Simulation summary

V3Fe4Ga (space group Pmmm) | PET-OMat-S (machine-learned potential) | E_form -0.18 eV/atom
KRhTe₂ (space group P3̄m1, No. 164) | PET-OMAD-S (machine-learned potential) | E_form -0.59 eV/atom
PuZnPd (space group Imma, No. 74) | LDA (remark: doubtful: it includes the strain energy of another functional's geometry) | E_form -0.41 eV/atom
V₃Ag₂ (space group I4/mmm, No. 139) | HSE (remark: doubtful: it includes the strain energy of another functional's geometry) | E_form 0.17 eV/atom
Ba6ZrO8 (space group Fm-3m) | GGA-PBEsol (remark: doubtful: two programs disagree under PBEsol) | E_form -2.87 eV/atom
Ti₄VIr₃ (space group I4/mmm, No. 139) | PET-OMat-S (machine-learned potential) | E_form -0.76 eV/atom
Y₃Cu₄Si₄ (space group Immm, No. 71) | SevenNet-0 (machine-learned potential) | E_form -0.65 eV/atom
LaY2Sc2 (space group P4/mbm) | PET-OMat-S (machine-learned potential) | E_form 0.08 eV/atom